First-principles data

PBE run on TiCr3O6 in No. 146, sheared by +4.5% between the [1-100] and [0001] axes finished: net moment = 0.20 μB per atom
SCAN run on Gd2O2Se in P-3m1, -0.75% uniaxial strain along [0001] finished: net moment = 2.80 μB per atom
PBEsol run on YScFe4 in No. 216, -1.5% biaxial strain parallel to (001) finished: net moment = 0.88 μB per atom
r²SCAN+rVV10 run on Bi2FeAlO6 in No. 25 (remark: not the ground state) finished: net moment = 0.50 μB per atom
WC run on Heusler Co2MnGa in Fm-3m finished: net moment = 1.02 μB per atom [expt.: saturation moment per atom 1.01 μB (L21, spontaneous magnetisation at 4.2 or 5 K)]
PBEsol run on Co2Ag2AlAs in No. 156, +4.5% strain applied along the [0001] axis (remark: doubtful) finished: net moment = 0.00 μB per atom
PBEsol+SOC run on GdIn in No. 221, same cell size and shape as CaIn finished: net moment = 3.57 μB per atom
rSCAN run on Cr2AlSbSe6 in R3 finished: net moment = 0.60 μB per atom